Simulation summary

PBEsol on HSE06 geometries run on h-BN (space group P63/mmc), Mg on B's site next to a vacancy of N, at the measured lattice, charge -1, spin 1/2, about Cs symmetry, nucleus: B with 3 N at 1.43 Å, 2.42 Å from the atom with the most spin finished: ¹¹B isotropic HFCC = 2.92 MHz, axial part b of the boron-11 hyperfine tensor (where A∥ = a + 2b) = 3.28 MHz, e²qQ/h for ¹¹B = 3.34 MHz, spin-up minus spin-down electron count in the atom's Voronoi cell = 0.045 electrons